{"formula": "SnPd₆Mn₂", "sg": "P1̄", "xc": "DFT-r2SCAN", "N(E_F) with SOC [per eV per atom]": 0.36}
{"formula": "Rh₂UGe₂", "sg": "P4/nmm", "xc": "DFT-r2SCAN", "N(E_F) with SOC [per eV per atom]": 0.77}
{"formula": "La4Mg5Sn6", "sg": "Cmc21", "xc": "DFT-r2SCAN", "N(E_F) with SOC [per eV per atom]": 0.09}
{"formula": "Ir₂Y₂Si", "sg": "C2/c", "xc": "DFT-r2SCAN", "N(E_F) with SOC [per eV per atom]": 0.61, "E_coh with spin-orbit coupling [eV/atom]": 6.14}
{"formula": "Sn₂InCaTe₄", "sg": "P2/m", "xc": "r²SCAN+rVV10", "N(E_F) with SOC [per eV per atom]": 0.32}
{"formula": "W3NiP4", "sg": "Pm", "xc": "DFT-r2SCAN", "N(E_F) with SOC [per eV per atom]": 0.56, "E_coh with spin-orbit coupling [eV/atom]": 5.46}
{"formula": "Ca3Sn2N2", "sg": "P21/m", "xc": "DFT-r2SCAN", "N(E_F) with SOC [per eV per atom]": 0.17}
{"formula": "AuRh₅Sc₆", "sg": "Cmmm", "xc": "DFT-r2SCAN", "N(E_F) with SOC [per eV per atom]": 0.50}
{"formula": "SnPdSr₂", "sg": "Amm2", "xc": "DFT-r2SCAN", "N(E_F) with SOC [per eV per atom]": 0.59}
{"formula": "Co₆YbGe₆", "sg": "P6/mmm", "xc": "DFT-r2SCAN", "N(E_F) with SOC [per eV per atom]": 0.71}
{"formula": "Pb₂Cs₅S₄", "sg": "C2/m", "xc": "r²SCAN+rVV10", "N(E_F) with SOC [per eV per atom]": 0.07}
{"formula": "Sr2Rh4GeBi3", "sg": "P-4m2", "xc": "DFT-r2SCAN", "N(E_F) with SOC [per eV per atom]": 0.62}
{"formula": "YbKS₂", "sg": "R3̄m", "xc": "DFT-r2SCAN", "N(E_F) with SOC [per eV per atom]": 0.53}
{"formula": "AuAg₃Pt₃", "sg": "P6₃/m", "xc": "DFT-r2SCAN", "N(E_F) with SOC [per eV per atom]": 0.48}
{"formula": "AgHf₄N₂", "sg": "Cmcm", "xc": "DFT-r2SCAN", "N(E_F) with SOC [per eV per atom]": 0.32}
{"formula": "ordered VW₂.₅Mo₂.₅", "sg": "C2/m", "xc": "DFT-r2SCAN", "N(E_F) with SOC [per eV per atom]": 0.44}
{"formula": "InIr₃La₆", "sg": "P2₁/m", "xc": "DFT-r2SCAN", "N(E_F) with SOC [per eV per atom]": 0.64}
{"formula": "Sn₆Mn₆Lu", "sg": "P6/mmm", "xc": "DFT-r2SCAN", "N(E_F) with SOC [per eV per atom]": 0.51}
{"formula": "Pd5Au2Al", "sg": "I4/mmm", "xc": "DFT-r2SCAN", "N(E_F) with SOC [per eV per atom]": 0.71}
{"formula": "Sc2AuSi2", "sg": "C2/m", "xc": "DFT-r2SCAN", "N(E_F) with SOC [per eV per atom]": 0.53}
{"formula": "Ga₄AuIr₃La₂", "sg": "P4̄m2", "xc": "DFT-r2SCAN", "N(E_F) with SOC [per eV per atom]": 0.67}
{"formula": "AuPdBa₆", "sg": "R3̄", "xc": "DFT-r2SCAN", "N(E_F) with SOC [per eV per atom]": 0.74}
{"formula": "Zn₂Au₁₀Ca", "sg": "Fmmm", "xc": "DFT-r2SCAN", "N(E_F) with SOC [per eV per atom]": 0.28}
{"formula": "Zn2SiTe4", "sg": "P-42m", "xc": "r²SCAN+rVV10", "N(E_F) with SOC [per eV per atom]": 0.007}